DFT results

diamond cubic Si in Fd-3m, #227, C at a substitutional site, charge 0, Td symmetry, local vibrational mode: the only one, 3-fold degenerate
functional: PBEsol at r²SCAN's lattice
harmonic wavenumber (64-site cell, one k-point): 602 cm-1

alpha-cristobalite SiO2 (101) surface carrying 4.9 × 10¹⁴ single silanols/cm², band of the twist of CH2 bonded to C and Si (mixed with the rock of CH3 bonded to C; the higher in wavenumber of 2 such; one mode per cell) at the reacting site after the step O-H* + Si(nPr)Cl3 → O-Si(nPr)Cl2* + HCl, in-plane cell area of 1.6 nm²
functional: PBEsol
remark: such values missed their lab check in r2SCAN+rVV10; the product may have lower forms
harmonic wavenumber: 1178 cm-1